{"compound": "Sr2PdAuIn4", "space_group": "Amm2", "system": "(010) surface, 6.8 Å film", "method": "r2SCAN", "mean distance to the nearest neighbour [Å]": 2.896, "distance between the film's outermost nuclei [Å]": 4.824, "shortest distance between two atoms [Å]": 2.732}
{"compound": "In3Ga3AlSb7", "space_group": "Cm", "system": "neutral In-on-Ga antisite defect (site 2 of 3), supercell size: 42 atoms, reference: pure elements", "method": "PET-OMAD-S (machine-learned potential)", "defect formation energy [eV]": 0.06}
{"compound": "Fe2Ir(001) surface", "space_group": "Cmcm", "system": "film thickness 10.1 Å", "method": "HSE06", "remark": "not the ground state", "calculated band gap [eV]": 0.00}
{"compound": "LiZnCl3", "space_group": "Cmc2_1", "system": "Ga on the Zn site, 1 in every 6 substituted", "method": "r2SCAN+D4", "net spin moment of the cell [μB]": 1, "largest spin moment on one atom [μB]": 0.319}
{"compound": "FeCo2Ni", "space_group": "R3m", "system": "Ga substituting for Ni, 11.1% Ga", "method": "optB88-vdW", "density of states within about 0.4 eV of the Fermi level [states/eV per atom]": 1.165, "spin polarisation near the Fermi level [%]": -39.52, "net spin moment of the cell [μB]": 53.36, "largest spin moment on one atom [μB]": 2.273}
{"compound": "Co4Pt5Cu(101) surface", "space_group": "P4/mmm", "system": "film thickness 10.6 Å", "method": "r2SCAN", "remark": "doubtful: the cells may differ in a second way, such as a distortion that only some of them made, so their differences needn't come from the stated change", "surface energy [J/m2]": 2.06}
{"compound": "ordered SrMg0.5Zn0.5(110) surface", "space_group": "Fm-3m", "system": "film thickness 5.6 Å", "method": "r2SCAN+D3(BJ)-ATM", "surface energy [J/m2]": 0.56}
{"compound": "ordered TaW0.5Mo0.5", "space_group": "F-43m", "system": "neutral W vacancy, calculated in a cell of 32 atoms", "method": "r2SCAN", "density of states within about 0.4 eV of the Fermi level [states/eV per atom]": 0.788}
{"compound": "MoAl4", "space_group": "Cm", "method": "GAM", "density of states within about 0.4 eV of the Fermi level [states/eV per atom]": 0.386}
{"compound": "U2Pt2In(100) surface", "space_group": "P4/mbm", "system": "film thickness 3.8 Å", "method": "PBEsol+SOC", "remark": "not the ground state", "work function [eV]": 3.63}
{"compound": "TaNb4Se2S2", "space_group": "C2/m", "system": "(001) surface, 6.9 Å film", "method": "PET-OMat-S (machine-learned potential)", "surface energy [J/m2]": 0.56}
{"compound": "ordered Mg0.25Cd0.25Zn0.5Te", "space_group": "I-4", "method": "TM", "calculated widest gap near the Fermi level [eV]": 1.598, "calculated gap between filled and empty levels [eV]": 1.598}
{"compound": "Sb4Sc3BiSe6Te6", "space_group": "Pm", "method": "MS0", "calculated band gap [eV]": 0.62}
{"compound": "Sc3RuCo2Sn3(10-10) surface", "space_group": "P-62m", "system": "film thickness 12.8 Å", "method": "HSE06", "net moment [μB/atom]": 0.12}
{"compound": "MgGaAlSe2Te2", "space_group": "P1", "system": "S substituting for Se (site 2 of 2), 25% S", "method": "HSE06", "calculated widest gap near the Fermi level [eV]": 2.586, "calculated gap between filled and empty levels [eV]": 2.586}
{"compound": "Ca3V2O8", "space_group": "C2/m", "system": "W on the vanadium site, 1 in every 8 substituted", "method": "r2SCAN+D3(BJ)-ATM", "net spin moment of the cell [μB]": 1, "largest spin moment on one atom [μB]": 0.718}